Compound, Case, Functional, Remark, Result
conversion of adsorbed Ir(acac)3 into adsorbed Ir(CH3C(O)CC(CH3)O)(acac)2 plus adsorbed H on Ir(211) covered beforehand with 5.5 CO per nm², "1.82 nm² cell, acac: acetylacetonate", r2SCAN+rVV10//rev-vdW-DF2, the same calculation in rev-vdW-DF2 missed its lab check on clean surfaces' barriers, activation energy from the adsorbed reactant 0.38 eV; ΔETS relative to the clean surface (gas-phase reference for both) 1.14 eV
CH2CHCHCH* → CH2CHCCH* + H* on Rh(100), -, rev-vdW-DF2, this method missed its lab check, activation energy from the adsorbed reactant 0.28 eV